Calculated properties

Q: What does harmonic transition-state theory on optB88-vdW//rev-vdW-DF2 give for the reaction Cu(hfac)(cod)* → Cu(cyclo[CH2CH2CHCHCH2CHCHCH])(hfac)* + H* on Al-terminated θ-CuAl2(001) precovered with 15.9 Al per nm² (1.83 nm² cell, cod: 1,5-cyclooctadiene, hfac: hexafluoroacetylacetonate) (remark: the same calculation in rev-vdW-DF2 missed its lab check on clean surfaces' barriers; the surface itself rearranges; may be too fast, as any rise to the separated fragments isn't counted)?
A: The log10 of the forward rate coefficient in s⁻¹ at 200 °C is -1.6, the log10 of the forward rate coefficient in s⁻¹ at 300 °C is 1.0 and the log10 of the forward rate coefficient in s⁻¹ at 400 °C is 2.8.

Q: What does transition-state theory on r²SCAN+rVV10 give for the ligand transfer O* + WOF4 → O-WOF3* + F*, which hands F to a top Mo atom (originally bonded to 6 O) on bare α-MoO3(010) (1.29 nm² cell) (remark: not checked against measurements; a higher saddle may lie on the way; a lower path may exist; the slab may be too thin)?
A: The base-10 logarithm of the forward rate per unoccupied site in s⁻¹, from the gas at 1 Torr, 150 °C is -5.4, the base-10 logarithm of the forward rate per unoccupied site in s⁻¹, from the gas at 1 Torr, 250 °C is -4.4, the base-10 logarithm of the forward rate per unoccupied site in s⁻¹, from the gas at 1 Torr, 350 °C is -3.7, the log10 of the surface reaction rate constant in s⁻¹ at 150 °C, from the adsorbed state is -0.5, the log10 of the surface reaction rate constant in s⁻¹ at 250 °C, from the adsorbed state is 1.9 and the log10 of the surface reaction rate constant in s⁻¹ at 350 °C, from the adsorbed state is 3.5.

Q: What does rev-vdW-DF2 give for the CH<sub>3</sub>C adlayer on the Al-terminated NiAl(100) surface (cell cross-section 1.0 nm^2)?
A: The WF at 4.0 per nm² is 3.81 eV, the adsorbate Bader charge, averaged over the adlayer, at 4.0 adsorbates/nm² is -2.08 e, the WF at 5.0 per nm² is 3.98 eV, the adsorbate Bader charge, averaged over the adlayer, at 5.0 adsorbates/nm² is -2.04 e, the WF at 6.0 per nm² is 3.92 eV and the adsorbate Bader charge, averaged over the adlayer, at 6.0 adsorbates/nm² is -2.02 e.

Task: estimate the r²SCAN+rVV10 result for a single Si adatom on bare InP(110).
Answer: nearest-neighbor P distance at the saddle point of the minimum-barrier hop 2.34 angstrom, height above the topmost atom of the clean surface at the saddle point of the lowest-barrier hop 1.22 angstrom, net atomic charge from Bader analysis at the saddle of the easiest hop 0.33 e and absolute value of the Hirshfeld-projected spin moment on the adatom, easiest-hop TS 0.05 Bohr magnetons

Q: What does r2SCAN meta-GGA give for Ni<sub>Ti</sub>-Va<sub>Ti</sub> in TiN (titanium nitride) (minimum-energy geometry along the jump path) (remark: not checked against measurements)?
A: The lowest principal value of the force dipole tensor (positive when it dilates the crystal) is -8.2 eV, the intermediate eigenvalue of the elastic dipole tensor (positive for lattice expansion) is -3.6 eV and the largest eigenvalue of the defect force-dipole tensor (positive when the defect expands the lattice) is -1.4 eV.

Q: What does r2SCAN meta-GGA give for an O atom (bonded to 1 In and 3 Zn; 3.60 Å from the defect) at interstitial H (charge -1; as H on metal; nearest metals Zn at 1.7 Å, Zn at 1.7 Å, Zn at 2.6 Å, In at 2.6 Å and In at 3.3 Å) in amorphous In-Zn oxide (In:Zn = 1:5) (remark: not checked against measurements; a learned potential made the glass; usually not the lowest form at this charge; without the cell's charged background, about 0.2 eV higher per unit of positive charge; with the core hole its sign may differ)?
A: The initial-state chemical shift of the O 1s binding energy from its mean in the defect-free film is 0.36 eV and the initial-state O 1s core-level binding energy shift relative to the same atom in the defect-free structure is 0.34 eV.

Task: estimate the HSE06 hybrid DFT result for the point defect Co<sub>Al</sub> in α-aluminum oxide (space group R-3c) (charge -2, spin 1, about C3 symmetry, nucleus: Al with 6 O at 1.78 to 2.00 Å, 3.56 Å from the atom with the most spin, mean of 3 alike) (remark: the isotropic part lacks core polarization).
Answer: isotropic hyperfine parameter a for ²⁷Al 0.75 MHz and ²⁷Al dipolar hyperfine coupling b (A<sub>∥</sub> = a<sub>iso</sub> + 2b) 0.42 MHz

Q: What does HSE06 on r²SCAN geometries give for Sb-doped cubic SrTiO<sub>3</sub> (Pm-3m) with 6.25% of the Ti sites substituted (1.0×10²¹ cm⁻³) (periodic neutral impurities, r2SCAN lattice of the undoped host, spin-orbit coupling neglected) (remark: not checked against measurements; forms that distort the whole host were lower)?
A: The doped-to-undoped band velocity ratio at the Fermi surface, corrected for supercell band folding is 0.98, the spectral weight of the band crossing E<sub>F</sub> after unfolding is 86 %, the Sb character of the band at the Fermi surface is 0.2 % and the host band weight on the substitution site before doping (at the Fermi surface) is 6.1 %.

Q: What does r²SCAN on HSE06 geometries give for the point defect Fe<sub>Si</sub> in zinc-blende SiGe (space group F-43m) (an ordered alloy, charge 0, spin 2, about C3v symmetry, nucleus: Fe with 4 Ge at 2.42 to 2.47 Å, part of the defect and with the most spin) (remark: a mean over unlike nuclei or directions)?
A: The atomic spin population (Voronoi partitioning) is 3.534 electrons.

Q: What does harmonic transition-state theory on optB88-vdW//rev-vdW-DF2 give for the reaction SiH<sub>3</sub>Cl* → SiH<sub>3</sub>* + Cl* on Ru/Si-terminated CsCl-type RuSi(110) with 2.1 trimethylenemethane (tmm) per nm² preadsorbed (0.97 nm² cell, tmm: trimethylenemethane) (remark: the same calculation in rev-vdW-DF2 missed its lab check on clean surfaces' barriers; it may split as it lands; the barrier may be too high, as the path starts above the reactants' lowest state; the path may rise further; only an estimate, as no saddle converged)?
A: The log10 of the forward rate coefficient in s⁻¹ at 200 °C is 6.4, the log10 of the forward rate coefficient in s⁻¹ at 300 °C is 7.5 and the log10 of the forward rate coefficient in s⁻¹ at 400 °C is 8.2.

Q: What does LC-ωPBE-D3(BJ)/SMD//B3LYP-D4 with no outer waters and a literature proton hydration energy give for the aqueous equilibrium [Bi(C6H4O2)(H2O)3]⁺ ⇌ [Bi(C6H4O2)(OH)(H2O)2] + H⁺ (ligand, in any protonation state: catecholate) (remark: the same calculation in ωB97M-V/SMD missed its lab check; the method's mean absolute error on like measurements is 4.1 log units)?
A: The −log₁₀ K<sub>a</sub> (T = 25 °C) is 4.0.

Task: estimate the HSE06 hybrid DFT result for the point defect S<sub>As</sub> in cubic boron arsenide (space group F-43m) (charge-neutral, 1 unpaired spin) (remark: from a small supercell, whose images affect the defect strongly; the force constants are rough).
Answer: S–B stretching force constant for the 3 nearest B neighbors 6.6 eV/Å² and S–B stretching force constant for the 4th nearest B atom 0.3 eV/Å²

Task: estimate the r²SCAN+rVV10 result for a gain peak (mostly the Sn-H stretch of SnH bonded to three Si) in the infrared difference spectrum (after less before, reacting groups only, field normal to the surface, 20 cm-1 line width) of the step GeH4(g) → GeH3* + H* (at the two atoms of one dimer (bare Si and bare Sn)) on pristine Si(001)(2×1) (supercell cross-section 2.4 nm²) (remark: not checked against measurements; the product may have lower forms).
Answer: gain in integrated IR intensity per cell, taken as that of one line of matching height 33 km/mol

Q: What does r2SCAN meta-GGA give for a freestanding (112) thin film (t = 0.68 nm) of NbAs (niobium arsenide) (space group I4<sub>1</sub>md) (6 atomic layers thick, different top and bottom surfaces, ordered adsorption of H (3.2 atoms/nm²) on the Nb-terminated top only, conduction along [1-10] at 300 K) (remark: not checked against measurements; magnetic here, unlike the bulk, perhaps spuriously; functionals differ widely on its moments)?
A: The ballistic-limit G/W (chemical potential shift Δμ = -0.2 eV) is 1.57 G₀/nm, the ballistic-limit G/W (chemical potential shift Δμ = -0.1 eV) is 0.834 G₀/nm, the ballistic-limit G/W (chemical potential shift Δμ = +0.1 eV) is 1.18 G₀/nm and the ballistic-limit G/W (chemical potential shift Δμ = +0.2 eV) is 2.01 G₀/nm.

Q: What does DD-r²SCAN give for the point defect Al<sub>As</sub> in AlAs (aluminum arsenide) (total magnetic moment 2 μB for q = 0 and 1 μB for q = -1) (remark: such values missed their lab check)?
A: The relaxation energy in charge state 0, from the equilibrium geometry of charge state -1 is 0.31 eV, the Huang–Rhys factor in charge state 0, starting from the geometry of charge state -1 is 16, the effective phonon energy ħΩ in charge state 0, along the 0/-1 configuration coordinate is 18 meV, the relaxation energy in charge state -1, from the equilibrium geometry of charge state 0 is 0.30 eV, the Huang–Rhys factor in charge state -1, starting from the geometry of charge state 0 is 16 and the effective phonon energy ħΩ in charge state -1, along the 0/-1 configuration coordinate is 18 meV.

Q: What does HSE06-D3(BJ) give for the band of the O-H stretch of OH bonded to Si (one mode per cell) at the reacting site before the step O-SiMe3* + SiCl4 → O-SiCl3* + SiMe3Cl (earlier: SiMe3(NMe2) binds at O-H and loses NMe2 as HNMe2) on α-cristobalite SiO2(101) with 4.9 single silanols per nm² (1.6 nm² cell)?
A: The average interatomic distance in the bonds that stretch is 0.959 angstrom.

Q: What does optB88-vdW//rev-vdW-DF2 give for one more H atom on CoSi(100) with Co/Si termination and 10.2 H per nm² already adsorbed (cell cross-section 1.56 nm^2) (remark: the same calculation in rev-vdW-DF2 missed its lab check on clean surfaces)?
A: The formation energy relative to H<sub>2</sub>(g) is 0.05 eV.

Task: estimate the DFT-LDA result for Be-doped layered hexagonal ZnO (8.33% of cation sites, layers held flat) (wz (0001) in-plane lattice, ε<sub>∥</sub> = -2%, 1 SQS, Zn<sub>44</sub>Be<sub>4</sub>O<sub>48</sub>) (remark: not checked against measurements).
Answer: unit-cell parameter a 3.079 angstrom and c-axis length 5.333 angstrom

Task: estimate the r²SCAN ΔSCF on r²SCAN+rVV10 geometries result for a surface Ir atom (bonded to 9 Ir, and to C and Ir of the adsorbate; 0.2 Å above the adsorbate-free surface's top heavy atom) beside intact adsorbed (1,5-cyclooctadiene)(ethylcyclopentadienyl)iridium on adsorbate-free Ir(111) (adsorbed at a surface density of 0.63 × 10¹⁴ per cm²) (remark: its lab check passed, but had no case like this; partly dissociated, with a bond stretched by over 18%).
Answer: Ir 4f7/2 BE (vs. E<sub>F</sub>, one-point calibration to experiment) 60.51 eV, ΔBE(Ir 4f7/2) vs. the substrate peak -0.30 eV, initial-state term of ΔE<sub>B</sub>(Ir 4f7/2) relative to the substrate line -0.47 eV and final-state relaxation term in BE(Ir 4f7/2) − BE(substrate Ir 4f7/2) 0.17 eV

Q: What does HSE06 hybrid DFT give for near-interfacial B_i defect in an a-Al<sub>2</sub>O<sub>3</sub>/a-InGa<sub>3</sub>Zn<sub>2</sub>O<sub>8</sub> stack (1.4 Å into the amorphous InGa3Zn2O8 from interface 2, bonded to 4 O at charge +3, bonded to 1 Ga + 2 O at charge +1) (remark: one site in one model; a metastable level; includes a wider rearrangement of the stack; the defect moves or rebonds away from this site; this method missed its lab check)?
A: The thermodynamic charge-state transition energy (+2/+1) measured from the valence band top of amorphous InGa<sub>3</sub>Zn<sub>2</sub>O<sub>8</sub> is 1.40 eV, the thermodynamic transition level (+2/+1), energy below the conduction band minimum of amorphous InGa<sub>3</sub>Zn<sub>2</sub>O<sub>8</sub> is 1.46 eV, the thermodynamic charge-state transition energy (+2/+1) measured from the valence band top of amorphous Al<sub>2</sub>O<sub>3</sub> is 1.02 eV and the thermodynamic transition level (+2/+1), energy below the conduction band minimum of amorphous Al<sub>2</sub>O<sub>3</sub> is 4.42 eV.

Task: estimate the r2SCAN meta-GGA result for an added K atom in a-Ta<sub>40</sub>W<sub>35</sub>Si<sub>25</sub> (largest interstitial voids as initial sites, relaxed, arithmetic mean over sites) (remark: not checked against measurements; a learned potential made the glass).
Answer: heat of solution relative to bulk K 5.95 eV

Task: estimate the rev-vdW-DF2 result for surface-bound acetylacetonato ligands on Al-terminated Ni<sub>2</sub>Al<sub>3</sub> (10-11) (1.93 nm² cell, acac: acetylacetonate) (remark: not checked against measurements; the surface itself rearranges; at best metastable in rev-vdW-DF2; a forced packing, past saturation).
Answer: mean formation energy per adsorbate at 4.7 per nm², referenced to CH<sub>4</sub>(g), H<sub>2</sub>O(g) and H<sub>2</sub>(g) 3.89 eV

Q: What does ωB97M-V//r²SCAN+rVV10 give for the N<sub>2</sub>/MgO(100) adsorption system with a bare substrate (molecularly adsorbed at 0.71 per nm²)?
A: The adsorption energy (negative if bound) is -0.17 eV.

Task: estimate the r²SCAN+rVV10 result for a surface Ru atom (bonded to 3 H and 9 Ru, and to P of the adsorbate; 0.4 Å above the adsorbate-free surface's top heavy atom) beside intact adsorbed PCl3 on Ru(0001), with a full layer of H in fcc hollows (coverage 0.99 per nm²).
Answer: minimum Ru–H bond length 1.81 angstrom, longest Ru–H bond 1.82 angstrom, min. Ru-Ru bond distance 2.76 angstrom, maximum Ru–Ru bond length 2.99 angstrom and length of the Ru-P bond to the adsorbed species 2.22 angstrom